Relaxed structures from a DFT study of interstitial O near the interface of SiO2 on the polar faces of GaN

They can include metastable forms and reference structures, such as a clean host or a free molecule. Learned potentials proposed many of the starting structures, and made any amorphous part.

A periodic cell (Ga158H12N150O147Si66, charge -2), relaxed in HSE06:
533
Lattice="11.0371 11.4701 0 -11.9201 11.4701 0 0.483 -0.349 25.1699" pbc="T T T"
N -9.18 8.862 0.449
N 2.313 8.859 0.443
N -3.023 7.222 0.517
N -3.455 18.701 0.465
N 5.413 8.03 0.643
N -6.885 11.129 0.623
N 4.6 11.121 0.61
N -2.515 15.638 0.633
N -2.099 4.202 0.708
N 3.196 5.731 0.65
N 0.12 6.49 0.717
N -6.071 8.027 0.704
N -5.67 16.36 0.686
N 2.778 17.215 0.731
N -0.334 17.961 0.723
N -0.762 9.577 0.837
N 7.729 10.413 0.791
N 5.803 16.367 0.757
N -1.215 21.045 0.832
N -1.163 1.208 0.907
N 1.007 3.478 0.853
N -3.761 10.369 0.86
N -10.029 11.942 0.86
N 1.456 11.939 0.862
N -1.605 12.669 0.908
N -4.728 13.416 0.912
N 6.755 13.417 0.901
N 0.575 14.945 0.857
N -7.798 14.207 0.975
N 3.672 14.198 0.982
Ga 4.096 9.344 1.249
Ga -7.413 9.365 1.235
Ga -3.888 16.901 1.207
Ga -3.467 5.448 1.275
Ga 4.98 6.207 1.313
Ga 1.89 7.067 1.263
Ga -1.218 7.748 1.261
Ga -4.283 8.565 1.339
Ga 7.203 8.594 1.276
Ga -10.459 10.1 1.334
Ga 1.041 10.093 1.333
Ga 1.424 18.542 1.28
Ga -1.689 19.214 1.285
Ga -2.502 2.446 1.444
Ga 2.769 4.009 1.43
Ga -0.352 4.752 1.371
Ga -5.163 11.609 1.407
Ga 6.321 11.6 1.396
Ga -8.198 12.376 1.373
Ga 3.287 12.354 1.375
Ga -2.944 13.922 1.437
Ga 2.322 15.472 1.449
Ga -0.805 16.214 1.362
Ga 4.551 17.687 1.385
Ga 0.564 1.717 1.511
Ga -2.02 10.902 1.502
Ga 9.449 10.903 1.493
Ga 0.123 13.182 1.509
Ga 5.438 14.669 1.536
Ga -6.031 14.705 1.552
N -3.774 16.892 3.119
N 4.861 6.224 3.188
N 1.866 7.062 3.242
N -1.238 7.785 3.247
N 7.221 8.673 3.155
N -7.392 9.329 3.231
N 4.108 9.309 3.233
N -0.339 4.734 3.326
N -3.425 5.509 3.262
N -6.496 6.27 3.322
N -4.295 8.547 3.287
N 1.025 10.074 3.29
N 6.301 11.631 3.348
N -8.242 12.373 3.345
N 3.241 12.364 3.347
N -0.748 16.194 3.316
N 1.452 18.526 3.257
N -1.689 19.249 3.261
N 0.576 21.549 3.29
N 0.579 1.686 3.427
N -2.529 2.453 3.394
N 2.743 3.967 3.362
N -2.06 10.847 3.423
N 9.433 10.875 3.413
N -5.171 11.603 3.36
N 0.144 13.151 3.427
N -2.961 13.89 3.387
N 5.425 14.681 3.447
N 2.332 15.455 3.379
N -6.046 14.698 3.456
Ga 3.192 5.772 3.92
Ga 0.114 6.535 3.906
Ga -2.976 7.272 3.94
Ga -6.071 8.063 3.929
Ga -9.139 8.824 3.937
Ga 2.373 8.816 3.934
Ga -0.733 9.546 3.948
Ga 7.638 10.342 3.944
Ga -2.538 15.711 3.931
Ga -0.348 18.005 3.911
Ga -1.19 1.18 4.029
Ga 0.996 3.479 4
Ga -2.106 4.251 3.966
Ga -5.167 5.011 3.985
Ga 5.506 7.964 3.957
Ga -3.845 10.329 3.975
Ga -6.937 11.094 3.969
Ga 4.55 11.059 3.969
Ga 1.473 11.85 3.971
Ga -10.01 11.856 3.969
Ga -1.633 12.644 4.029
Ga -4.738 13.404 4.017
Ga 6.745 13.386 4.016
Ga -7.822 14.178 4.008
Ga 3.644 14.154 4.008
Ga 0.561 14.951 4.001
Ga -5.583 16.583 4.009
Ga 2.767 17.252 3.951
Ga -3.521 18.71 3.959
Ga -1.198 21.003 3.953
O -5.165 18.259 4.725
N 0.996 3.467 5.933
N -2.107 4.247 5.917
N -5.17 5.005 5.933
N 3.228 5.768 5.878
N 0.125 6.528 5.881
N -2.973 7.275 5.904
N -6.051 8.051 5.903
N -9.121 8.832 5.902
N 2.314 8.847 5.902
N -0.748 9.562 5.903
N -3.844 10.312 5.93
N 7.631 10.319 5.911
N -6.935 11.086 5.935
N 4.526 11.124 5.937
N -10.027 11.857 5.922
N 1.444 11.862 5.926
N 0.552 14.941 5.934
N -2.556 15.723 5.896
N 2.801 17.237 5.898
N -0.276 17.995 5.887
N -1.147 21.05 5.909
N 5.314 8.152 6.024
N -1.641 12.638 5.977
N 9.842 12.635 5.977
N -4.744 13.354 5.956
N 6.731 13.389 5.952
N -7.861 14.142 5.962
N 3.632 14.181 5.958
N -5.654 16.334 6.045
N -3.263 18.79 6.027
Ga 2.763 4.006 6.546
Ga -0.327 4.737 6.525
Ga 5.027 6.284 6.529
Ga 1.921 7.043 6.495
Ga -1.206 7.793 6.535
Ga 7.177 8.495 6.519
Ga -2.072 10.827 6.544
Ga 9.405 10.806 6.535
Ga -2.993 13.943 6.528
Ga 8.497 13.921 6.534
Ga -0.79 16.218 6.519
Ga -3.904 17.02 6.544
Ga 1.481 18.509 6.506
Ga 0.593 1.676 6.562
Ga -3.421 5.508 6.59
Ga -4.288 8.543 6.569
Ga -7.364 9.311 6.576
Ga 4.052 9.366 6.626
Ga -10.455 10.094 6.573
Ga 0.995 10.089 6.569
Ga -5.161 11.586 6.569
Ga 6.312 11.583 6.556
Ga -8.277 12.36 6.556
Ga 3.201 12.384 6.553
Ga 0.144 13.153 6.561
Ga -6.08 14.62 6.606
Ga 5.417 14.687 6.554
Ga 2.303 15.475 6.553
Ga 4.548 17.742 6.572
Ga -1.573 19.286 6.591
N 1.925 7.046 8.432
N 1.499 18.514 8.439
N 0.606 1.667 8.525
N 2.718 4.009 8.496
N -0.34 4.715 8.473
N 4.984 6.269 8.539
N -1.218 7.797 8.493
N -4.279 8.55 8.538
N 7.198 8.558 8.536
N -2.051 10.811 8.498
N 9.435 10.809 8.495
N -5.155 11.596 8.532
N 6.32 11.608 8.523
N -8.28 12.364 8.514
N 3.194 12.382 8.511
N 0.16 13.14 8.524
N -3.002 13.924 8.464
N 8.48 13.924 8.465
N 5.402 14.699 8.505
N 2.275 15.486 8.497
N -0.781 16.19 8.473
N 4.553 17.74 8.538
N -3.445 5.507 8.557
N -7.348 9.311 8.557
N 4.096 9.341 8.613
N 1.002 10.096 8.553
N -6.087 14.657 8.558
N -3.889 16.979 8.559
N -1.617 19.28 8.551
N 0.583 21.566 8.555
Ga 0.162 6.519 8.992
Ga -1.659 12.647 9.006
Ga 9.825 12.638 9.003
Ga -0.268 17.985 9.013
Ga -2.105 4.217 9.122
Ga -6.933 11.132 9.122
Ga 4.544 11.149 9.13
Ga -4.751 13.405 9.141
Ga 6.723 13.413 9.119
Ga -7.882 14.192 9.073
Ga 3.604 14.204 9.056
Ga -2.558 15.699 9.114
Ga 1.892 20.265 9.139
Ga 0.979 3.461 9.172
Ga 3.223 5.775 9.166
Ga -2.966 7.279 9.194
Ga -6.015 8.022 9.203
Ga 5.46 8.025 9.17
Ga 2.312 8.795 9.151
Ga -0.738 9.546 9.2
Ga -3.807 10.335 9.166
Ga 7.669 10.328 9.151
Ga -10.013 11.865 9.223
Ga 1.46 11.866 9.215
Ga 0.528 14.935 9.17
Ga -5.656 16.45 9.209
Ga 5.826 16.452 9.235
Ga 2.778 17.243 9.176
Ga -3.405 18.755 9.167
Ga -1.164 21.026 9.214
N 0.217 6.519 10.862
N -1.688 12.652 10.888
N 9.792 12.653 10.885
N 3.544 14.23 10.943
N -0.207 17.982 10.881
N -7.946 14.226 10.959
N -2.125 4.204 11.062
N 3.22 5.764 11.1
N 2.358 8.798 11.101
N -3.739 10.364 11.118
N 7.74 10.371 11.11
N -6.946 11.149 11.11
N 4.533 11.158 11.115
N -4.791 13.417 11.092
N 6.683 13.426 11.071
N -2.563 15.671 11.062
N 2.79 17.235 11.102
N 1.932 20.269 11.091
N 0.893 3.429 11.201
N -2.971 7.268 11.177
N -5.993 8.049 11.228
N 5.483 8.049 11.219
N -0.692 9.485 11.245
N 0.458 14.899 11.198
N -3.408 18.74 11.175
N -9.992 11.875 11.287
N 1.485 11.873 11.283
N -5.706 16.423 11.251
N 5.776 16.424 11.253
N -1.125 20.964 11.256
Ga 4.126 9.335 11.425
Ga -7.351 9.338 11.457
Ga -0.378 4.84 11.591
Ga 8.48 13.882 11.65
Ga -0.82 16.306 11.6
Ga -1.573 19.071 11.635
Ga 0.435 1.576 11.681
Ga -1.131 7.598 11.651
Ga -1.941 10.907 11.669
Ga 9.534 10.907 11.666
Ga -5.124 11.626 11.698
Ga 6.357 11.628 11.688
Ga -8.177 12.515 11.734
Ga 3.301 12.516 11.719
Ga -0.003 13.048 11.67
Ga -2.997 13.887 11.66
Ga -6.202 14.592 11.702
Ga 5.278 14.586 11.71
Ga 2.709 4.001 11.786
Ga -3.458 5.445 11.764
Ga 1.891 6.996 11.779
Ga 2.272 15.468 11.779
Ga -3.903 16.919 11.753
Ga 1.456 18.468 11.785
Ga 4.915 6.269 11.94
Ga -4.208 8.619 11.882
Ga 7.266 8.618 11.867
Ga 1.09 10.032 11.922
Ga 0.654 21.504 11.916
Ga 4.473 17.735 11.955
O -0.85 6.03 13.054
O -1.277 17.482 13.063
O -0.973 11.781 13.179
O 10.513 11.802 13.176
O -7.048 13.514 13.208
O 4.435 13.534 13.203
H 2.697 3.931 13.317
H 1.658 6.93 13.292
H 2.271 15.403 13.31
H 1.255 18.412 13.302
O -5.274 11.313 13.442
O 6.216 11.352 13.439
O -2.963 13.466 13.427
O 8.514 13.478 13.419
O -3.73 16.76 13.548
O -3.293 5.301 13.557
O -4.077 8.951 13.677
O 7.387 8.967 13.663
O -9.991 9.763 13.661
O 1.458 9.771 13.675
O 4.775 6.379 13.776
O 4.346 17.846 13.786
Si -1.874 5.575 14.238
Si -2.092 12.394 14.243
Si 9.384 12.405 14.237
Si -2.315 17.034 14.234
Si -4.405 10.367 14.397
Si 7.069 10.382 14.384
O 8.497 11.135 14.739
O -2.986 11.131 14.751
Si -6.971 13.886 14.805
Si 4.506 13.895 14.803
O 3.141 8.066 14.926
Si -9.093 9.485 14.947
Si 2.372 9.485 14.95
O -5.869 15.092 14.883
O 5.61 15.1 14.892
O 2.72 19.539 14.937
O -1.343 4.258 14.985
O -7.931 10.627 14.974
O 3.537 10.625 14.975
O -1.793 15.718 14.991
Si 3.92 6.664 15.109
Si 3.485 18.13 15.119
O 2.81 5.477 15.319
O -1.867 6.825 15.271
O -8.416 14.378 15.337
O 3.056 14.383 15.322
O 2.366 16.95 15.316
O -2.311 18.288 15.262
O -0.897 1.681 15.457
O -1.327 13.143 15.457
O 0.975 3.495 15.683
O -5.372 10.244 15.707
O 6.102 10.257 15.695
O -6.506 12.663 15.742
O 4.961 12.668 15.737
O 0.53 14.972 15.701
Si -0.59 3.199 15.934
Si 2.485 4.017 15.926
Si -1.036 14.664 15.94
Si 2.044 15.489 15.926
O -4.11 5.826 16.039
Si -6.739 11.074 15.979
Si 4.732 11.077 15.974
O -4.56 17.298 16.026
Si -5.15 15.772 16.165
Si 6.337 15.77 16.174
O 1.52 9.557 16.309
O 1.079 21.031 16.295
Si -2.962 6.929 16.439
Si -3.409 18.399 16.425
O -6.695 6.752 16.537
O 4.779 6.768 16.526
O -3.298 8.503 16.673
O 8.181 8.505 16.655
O -4.025 14.758 16.712
O 7.465 14.754 16.71
O -1.43 21.328 16.845
O -0.991 9.851 16.86
O -6.301 15.902 17.302
O 5.194 15.894 17.32
O -1.128 3.329 17.476
O 2.609 4.112 17.511
Si -2.466 9.636 17.496
Si 0.481 9.577 17.513
Si 9.012 9.639 17.478
O -7.231 10.791 17.492
O 4.245 10.8 17.49
O -1.579 14.79 17.479
O 2.2 15.579 17.508
Si 0.04 21.051 17.499
O -3.375 10.96 17.69
O 8.1 10.96 17.676
Si 5.265 5.925 17.843
O -2.814 17.917 17.848
O -2.362 6.448 17.861
Si 4.833 17.386 17.858
Si -2.657 3.188 18.05
Si -3.109 14.661 18.052
O 0.517 8.155 18.308
O 0.081 19.628 18.291
O -10.581 10.786 18.514
O 0.889 10.787 18.527
O -4.872 6.415 18.686
O 6.596 6.418 18.675
O -3.365 13.278 18.828
O 8.126 13.275 18.823
Si 2.744 4.856 18.917
O 4.058 5.811 18.905
Si 2.31 16.323 18.915
O 3.63 17.271 18.923
O -2.108 9.192 19.016
O 9.373 9.194 18.996
Si -7.044 11.275 19.024
Si 4.435 11.28 19.023
Si -3.916 11.774 18.999
Si 7.564 11.772 18.988
Si -3.79 17.431 19.049
O -3.116 4.348 19.094
Si -3.339 5.956 19.059
O 5.977 11.732 19.15
O -3.567 15.824 19.092
O 1.456 5.789 19.211
O -5.502 11.721 19.16
O 1.023 17.263 19.183
O -7.926 12.615 19.267
O 3.55 12.616 19.278
Si 0.988 7.288 19.599
Si 0.549 18.758 19.58
O 2.913 3.64 19.946
O 2.453 15.109 19.948
O -7.465 10.037 20.005
O 4.02 10.037 20.001
Si -10.73 11.322 20.043
Si 0.748 11.319 20.058
O 2.27 8.034 20.231
O 1.824 19.503 20.228
O 1.649 1.387 20.26
Si 9.435 10.101 20.343
O -3.328 11.074 20.341
O 8.147 11.066 20.328
O 1.208 12.854 20.278
Si -8.791 13.553 20.277
Si 2.686 13.555 20.288
O -2.873 6.615 20.447
Si -2.048 10.099 20.363
O -3.321 18.099 20.43
O -0.787 11.096 20.482
O 10.687 11.111 20.452
O -0.691 18.585 20.625
O -0.25 7.129 20.652
Si -8.619 9.36 20.94
Si 2.868 9.361 20.94
O -9.815 10.443 21.032
O 1.673 10.442 21.038
Si -1.713 7.358 21.3
Si -2.148 18.828 21.278
O -2.413 20.417 21.449
O -2.001 8.944 21.473
O -7.968 13.633 21.656
O 3.52 13.659 21.66
O -6.577 11.498 22.356
O 4.889 11.515 22.356
O -8.246 8.917 22.458
O 3.239 8.918 22.457
O -1.841 6.761 22.819
Si -7.095 12.94 22.809
Si 4.386 12.957 22.814
O -2.269 18.236 22.795
O 4.933 4.498 23.442
O -5.76 8.967 23.429
O 5.73 8.968 23.369
O -0.426 4.626 23.546
O 2.333 5.065 23.478
O 1.132 7.661 23.528
O -2.085 13.695 23.54
O 4.486 15.973 23.511
O -0.862 16.087 23.487
O 0.692 19.119 23.521
O -1.675 2.259 23.613
O -3.116 4.428 23.649
O 6.991 6.592 23.619
O -5.891 13.713 23.559
O 5.598 13.733 23.561
O -3.552 15.838 23.574
O 1.892 16.524 23.575
O 1.134 1.19 23.742
O -4.511 6.577 23.668
O 0.69 12.644 23.746
O 4.279 6.922 23.77
O -3.167 8.645 23.839
Si 2.312 8.699 23.795
O 8.332 8.678 23.788
O -1.569 10.65 23.844
Ga -5.876 10.708 23.809
Ga 5.607 10.698 23.788
O 9.915 10.692 23.783
O -4.13 11.225 23.819
O 7.343 11.248 23.754
O 3.829 18.397 23.824
Si 1.856 20.17 23.793
Ga 0.785 5.904 23.932
O -9.808 10.207 23.875
O 1.69 10.209 23.875
Ga -5.314 15.477 23.942
Ga 0.318 17.369 23.94
Si -3.386 18.566 23.92
Si 3.777 5.388 24.037
Si -2.958 7.061 23.952
O -8.222 12.515 23.958
O 3.254 12.54 23.961
Si -2.112 15.228 23.992
Ga 6.161 15.488 23.98
Ga -0.613 0.916 24.11
Si -1.683 3.791 24.057
Si -5.747 7.569 24.109
Si 5.739 7.572 24.059
Ga -1.057 12.362 24.109
Si 3.336 16.866 24.109
Si 8.452 10.213 24.21
Si -3.034 10.175 24.266
Si -9.6 11.752 24.276
Si 1.888 11.753 24.279
H 1.493 3.066 25.003
H -0.332 9.349 24.992
H 7.209 13.032 25.047
H 1.071 14.534 25.007
H -0.784 20.804 24.987
H -4.286 13.038 25.059
H -7.22 13.871 25.132
H 4.226 13.86 25.138
